Relaxed structures from a DFT study of the aqueous half-reaction [TiF2(OH)3(H2O)]⁻ + e⁻ ⇌ [TiF2(OH)3(H2O)]²⁻

They can include metastable forms and fragments. Learned potentials proposed many of the starting structures.

A dissolved species (2 F, 3 H, 3 O and 1 Ti atoms, charge -2, doublet), relaxed in B3LYP-D4 in a continuum of water:
9
pbc="F F F"
Ti -0.01 -0.049 0.105
F 0.211 -1.666 1.277
F -0.223 1.558 -1.085
O 1.915 -0.126 -0.342
O -0.733 0.967 1.605
O -1.128 -1.115 -1.131
H -0.794 0.473 2.436
H -1.422 -0.608 -1.902
H 2.185 0.566 -0.963

A dissolved species (2 F, 5 H, 4 O and 1 Ti atoms, charge -2, doublet), relaxed in B3LYP-D4 in a continuum of water:
12
pbc="F F F"
Ti 0.62 0.49 -0.089
F 2.58 0.774 -0.059
F 0.287 2.436 -0.555
O 0.927 -1.485 0.38
O 0.4 0.068 -2.034
O 0.222 0.96 1.817
O -1.787 0.143 -0.117
H -2.098 -0.164 0.749
H 0.486 -0.87 -2.254
H 0.117 -2.007 0.463
H 0.279 0.217 2.434
H -2.033 -0.563 -0.736

A dissolved species (2 F, 3 H, 3 O and 1 Ti atoms, charge -2, doublet), relaxed in B3LYP-D4 in a continuum of water:
9
pbc="F F F"
Ti -0.041 0.266 0.329
F 0.472 -0.178 2.242
F -0.96 1.825 0.919
O -0.873 -1.518 0.218
O 1.885 0.3 -0.117
O -0.451 0.605 -1.639
H -0.764 -1.999 1.052
H 2.052 0.395 -1.067
H -1.321 0.303 -1.937

A dissolved species (2 F, 3 H, 3 O and 1 Ti atoms, charge -2, doublet), relaxed in B3LYP-D4 in a continuum of water:
9
pbc="F F F"
Ti -0.019 0.036 0.295
F 0.333 0.1 -1.689
F -0.381 -0.041 2.267
O -1.9 -0.478 -0.069
O 0.509 1.906 0.482
O 1.188 -1.514 0.46
H -2.091 -0.549 -1.016
H 0.783 2.329 -0.345
H 1.577 -1.788 -0.384

A dissolved species (2 F, 3 H, 3 O and 1 Ti atoms, charge -2, doublet), relaxed in B3LYP-D4 in a continuum of water:
9
pbc="F F F"
Ti -0.317 0.145 0.434
F 0.115 1.414 1.785
F -2.203 0.014 1.166
O -1.103 0.613 -1.311
O -0.119 -1.797 0.758
O 1.57 0.148 -0.347
H -0.452 0.717 -2.02
H 0.736 -2.146 0.464
H 1.773 0.893 -0.93

A dissolved species with 12 outer waters (2 F, 27 H, 15 O and 1 Ti atoms, charge -2, doublet), relaxed in B3LYP-D4 in a continuum of water:
45
pbc="F F F"
Ti -0.726 -0.111 -3.613
F -0.714 -0.485 -5.575
F -0.866 0.302 -1.612
O 0.646 1.246 -3.822
O -0.408 -1.983 -3.225
O -2.629 0.502 -3.739
H -0.17 -2.223 -2.308
H -3.007 0.795 -2.896
H 1.134 1.458 -3.005
O 2.684 -1.78 0.915
H 2.279 -2.193 1.701
H 2.323 -0.862 0.947
O -0.95 1.097 4.445
H -1.284 1.575 5.22
H -0.807 0.188 4.755
O 0.332 -2.793 -0.53
H -0.237 -2.254 0.061
H 1.229 -2.541 -0.235
O 1.324 0.622 0.966
H 0.501 0.085 1.048
H 1.369 1.164 1.791
O -1.575 2.176 0.009
H -0.747 2.59 0.293
H -1.292 1.459 -0.63
O -4.265 0.714 -5.781
H -3.647 0.62 -4.989
H -4.592 -0.182 -5.947
O -0.77 -1.151 1.413
H -1.506 -0.576 1.732
H -0.326 -1.532 2.2
O 1.003 -2.281 3.256
H 0.79 -3.107 3.72
H 1.312 -1.68 3.953
O -2.589 0.765 2.158
H -2.245 1.344 1.434
H -2.084 1.014 2.96
O 2.256 1.506 -1.418
H 1.874 1.271 -0.535
H 2.92 2.189 -1.242
O 1.35 2.107 3.272
H 2.106 1.889 3.838
H 0.562 1.765 3.756
O 3.314 -1.066 -1.907
H 3.154 -1.491 -1.047
H 2.973 -0.152 -1.786

A dissolved species with 12 outer waters (2 F, 27 H, 15 O and 1 Ti atoms, charge -2, doublet), relaxed in B3LYP-D4 in a continuum of water:
45
pbc="F F F"
Ti -0.589 -0.124 -0.094
F 0.468 -1.592 0.831
F -1.647 1.403 -0.889
O 0.529 -0.311 -1.655
O -0.276 0.991 1.51
O -2.245 -1.173 0.028
H 0.18 0.521 2.224
H -3.032 -0.697 -0.277
H 0.338 0.149 -2.5
O -2.599 1.933 2.552
H -2.466 2.888 2.632
H -1.748 1.594 2.168
O -0.146 3.193 -2.224
H -0.71 2.603 -1.67
H 0.713 3.245 -1.736
O 2.2 3.296 -0.756
H 2.525 2.363 -0.764
H 1.732 3.393 0.108
O 2.857 -0.712 1.55
H 1.978 -1.104 1.318
H 3.46 -1.467 1.616
O 1.867 -2.597 -2.201
H 1.371 -1.76 -1.995
H 2.768 -2.423 -1.89
O -0.407 -3.78 2.037
H -1.325 -3.817 1.677
H -0.027 -2.984 1.591
O -2.703 0.699 -3.275
H -1.872 0.771 -3.782
H -2.416 0.944 -2.366
O 0.666 3.483 1.525
H 1.141 3.583 2.363
H 0.308 2.548 1.539
O -2.924 -3.556 0.909
H -3.025 -4.129 0.134
H -2.687 -2.649 0.537
O 2.982 0.653 -0.897
H 2.117 0.302 -1.23
H 3.066 0.224 -0.015
O -0.538 -3.118 4.687
H -0.145 -3.862 5.167
H -0.489 -3.381 3.732
O 0.014 1.176 -4.024
H 0.687 1.271 -4.714
H 0.049 2.009 -3.483

A dissolved species with 12 outer waters (2 F, 29 H, 16 O and 1 Ti atoms, charge -2, doublet), relaxed in B3LYP-D4 in a continuum of water:
48
pbc="F F F"
Ti 2.432 2.744 0.522
F 4.171 3.494 0.249
F 1.542 4.313 -0.466
O 3.103 1.133 1.57
O 2.442 1.688 -1.25
O 1.882 3.622 2.246
O 0.2 1.878 0.666
H -0.017 1.466 1.531
H 2.626 0.746 -1.117
H 2.996 0.292 1.091
H 1.977 3.042 3.017
H -0.088 1.221 -0.001
O -0.122 -2.064 -2.743
H -0.693 -2.816 -2.452
H -0.361 -1.908 -3.668
O 2.225 0.887 4.032
H 1.281 0.7 3.863
H 2.604 0.961 3.099
O 2.567 -1.284 -0.055
H 3.1 -2.074 0.114
H 1.699 -1.462 0.382
O -0.933 -0.093 -1.037
H -1.918 -0.146 -0.994
H -0.652 -0.771 -1.701
O 0.066 -1.523 1.098
H -0.321 -2.433 1.075
H -0.363 -1.034 0.354
O -0.96 -4.063 0.919
H -1.748 -4.201 1.467
H -1.287 -4.102 -0.012
O -1.761 -4.021 -1.716
H -1.778 -4.884 -2.157
H -2.684 -3.672 -1.775
O 0.331 1.852 -2.815
H 1.161 1.808 -2.241
H -0.296 1.297 -2.316
O -3.669 -0.286 -0.888
H -3.919 -1.196 -1.167
H -3.964 -0.217 0.033
O -0.362 0.379 2.972
H -0.278 -0.426 2.398
H -1.262 0.36 3.328
O -4.256 -2.877 -1.774
H -4.901 -3.338 -1.213
H -4.666 -2.853 -2.654
O 1.626 6.739 0.443
H 1.633 7.31 -0.337
H 1.597 5.81 0.08

A dissolved species with 12 outer waters (2 F, 29 H, 16 O and 1 Ti atoms, charge -2, doublet), relaxed in B3LYP-D4 in a continuum of water:
48
pbc="F F F"
Ti -0.311 0.533 0.515
F 1.553 1.182 0.891
F -0.936 2.497 0.27
O 0.241 -1.437 0.724
O 0.007 0.445 -1.475
O -0.942 0.653 2.378
O -2.47 -0.169 -0.061
H -3.05 -0.594 0.614
H -0.019 1.297 -1.943
H -0.432 -2.042 0.378
H -0.686 -0.101 2.938
H -2.432 -0.759 -0.845
O 0.278 -1.9 3.355
H 0.278 -1.793 2.359
H -0.385 -2.584 3.53
O 3.772 -0.233 1.312
H 2.957 0.319 1.23
H 3.483 -1.097 0.938
O 1.855 -1.277 -2.425
H 2.238 -1.68 -1.616
H 1.209 -0.599 -2.078
O -0.397 3.353 -2.17
H -0.635 3.117 -1.24
H -1.247 3.442 -2.626
O -3.464 3.117 0.682
H -2.517 2.888 0.49
H -3.968 2.69 -0.026
O -3.417 1.418 2.94
H -2.46 1.151 2.791
H -3.58 2.047 2.202
O 2.912 2.507 -1.058
H 2.363 2.066 -0.374
H 3.761 2.018 -1.019
O 5.214 0.873 -0.72
H 5.978 1.333 -0.343
H 4.763 0.444 0.054
O 2.571 -2.361 0.061
H 1.642 -2.059 0.348
H 2.613 -3.312 0.235
O -1.809 -1.22 -2.524
H -1.296 -2.034 -2.713
H -1.107 -0.572 -2.229
O -4.108 -1.023 1.976
H -3.99 -0.125 2.387
H -5.04 -1.063 1.715
O 0.08 -3.272 -3.014
H 0.773 -2.576 -2.863
H 0.157 -3.505 -3.951
